Calculated properties

A Gd atom occupying an Y lattice site (15-fold site) in Y₅Si₃ (yttrium silicide) in #193 (site fraction 1/20) was studied in PBEsol, where its mean density of states in a window of roughly ±0.4 eV centred on EF equals 0.698 states/eV per atom, its spin polarization ratio near the Fermi energy equals -1.63 %, its net spin magnetisation per cell equals 7.371 Bohr magnetons and its maximum site-projected spin moment equals 7.087 Bohr magnetons.

A Ta atom occupying a Ti lattice site in HfZrTiNi₄As₄ in #6 (site fraction 1/4) was studied in r2SCAN+SOC, where its mean density of states in a window of roughly ±0.4 eV centred on EF equals 0.392 states/eV per atom.